DFT results

Within r2SCAN, Ag4SO4Te (space group P213, cubic) is found to have a Raman shift Δν̃ of the most intense peak of 51 1/cm, a percentage share of the strongest Raman line in the spectrum's area of 17, a differential Raman cross section per unit volume of the strongest line of 690 ×10⁻⁹ per cm per sr, a Raman efficiency summed over all modes of 4200 ×10⁻⁹ per cm per sr and an isotropic average of the electronic dielectric tensor of 6.35.

Within r2SCAN, IrSbTe (space group P213, cubic) is found to have a Raman shift Δν̃ of the most intense peak of 183 1/cm, a percentage share of the strongest Raman line in the spectrum's area of 81, a differential Raman cross section per unit volume of the strongest line of 11000 ×10⁻⁹ per cm per sr, a Raman efficiency summed over all modes of 13000 ×10⁻⁹ per cm per sr and an isotropic average of the electronic dielectric tensor of 17.83.

Within r2SCAN, RbSb(SO4)F2 (space group Pna21) is found to have a Raman shift Δν̃ of the most intense peak of 958 1/cm, a percentage share of the strongest Raman line in the spectrum's area of 12, a differential Raman cross section per unit volume of the strongest line of 46 ×10⁻⁹ per cm per sr, a Raman efficiency summed over all modes of 370 ×10⁻⁹ per cm per sr and an isotropic average of the electronic dielectric tensor of 2.66.

Heusler CrRu2Ge was studied in r2SCAN, where its Raman shift Δν̃ of the most intense peak equals 243 1/cm.